Simulation summary

[HSE06] Zr2Hf3CN4 (space group R3m, no. 160), neutral vacancy on the hafnium sublattice (VHf) (site 2 of 3), 30-atom cell, from the pure elements (remark: doubtful: it includes the strain energy of another functional's geometry): E_f = 4.91 eV
[HSE06] Ru-Ir-Cu-Al compound Ru3Ir2Cu2Al3 (space group P-1, no. 2), neutral ruthenium antisite on the iridium site (RuIr), 30-atom cell, from the pure elements (remark: doubtful: it includes the strain energy of another functional's geometry): E_f = 0.83 eV
[LDA] Sc12TiIn3 (space group P4/mmm), neutral O interstitial, 32-atom cell, from the pure elements (remark: doubtful: it includes the strain energy of another functional's geometry): E_f = -6.92 eV
[HSE06] Nb-W compound Nb13W3 (space group Amm2, no. 38), neutral vacancy on the niobium sublattice (VNb) (site 3 of 7), 32-atom cell, Nb-rich (remark: doubtful: it includes the strain energy of another functional's geometry): E_f = 3.43 eV
[PET-OMAD-S (machine-learned potential)] CaRh2B2 (calcium rhodium boride) (space group Fddd, no. 70), neutral vacancy on the calcium sublattice (VCa), 30-atom cell, from the pure elements: E_f = 3.30 eV
[PBEsol] Cu3SbSe4 (space group P-43m, no. 215), neutral vacancy on the antimony sublattice (VSb), 32-atom cell, from the pure elements: E_f = 1.86 eV
[HSE06] Li4OsH6 (space group R-3c), neutral Os-on-Li antisite (6-fold site), 44-atom cell, from the pure elements (remark: doubtful: it includes the strain energy of another functional's geometry): E_f = 4.38 eV
[HSE06] Zn3Mg3S4Se2 (space group Cm, no. 8), neutral vacancy on the zinc sublattice (VZn) (site 2 of 3), 36-atom cell, from the pure elements: E_f = 4.12 eV